Within r2SCAN, ErPtGe (Pnma, no. 62) is found to have a ΔEf of -1.25 eV atom⁻¹.

Pt8In2Sb (P4/mmm, no. 123) was studied in r2SCAN, where its ε1 at 633 nm equals -11 and its absorptive part ε2 of the complex permittivity for 633 nm light equals 36.

Within r2SCAN, Sr2RhZn3Ga4 (P-4m2, no. 115) is found to have a reflectivity (450 nm) of 52 %, a reflectivity (550 nm) of 62 %, a reflectivity (633 nm) of 71 % and a reflectivity (650 nm) of 72 %.

Within r2SCAN+rVV10, TeSe2 (R-3m, no. 166) is found to have a VB1–VB2 splitting of 0.81 eV.

MnGa4O8 (C2/m, no. 12) was studied in r2SCAN+U, where its bulk modulus equals 167 GPa.

CaMgPtIn (Amm2, no. 38) was studied in r2SCAN, where its volume-normalized absorption cross section of a small nanosphere in water (400–700 nm) equals 20 μm²/μm³ and its volume-normalized absorption cross section of a small nanosphere in water (700–1350 nm) equals 6.0 μm²/μm³.

Within r2SCAN+U, Bi2NiSnO6 (P21/c) is found to have a dE_g/dP of 14.2 meV/GPa, a theoretical bandgap volume deformation potential αV of -2.26 eV, a theoretical direct band gap deformation potential ∂Eg,dir/∂ln V of -2.48 eV, a volume dependence of the magnetic moment, ∂ln m/∂ln V of 0.00 and a modulus of hydrostatic compression of 160 GPa.

Within r2SCAN, Pd5AgS (P4/mmm, no. 123) is found to have a reflectivity (450 nm) of 54 %, a reflectivity (550 nm) of 55 %, a reflectivity (633 nm) of 57 % and a reflectivity (650 nm) of 58 %.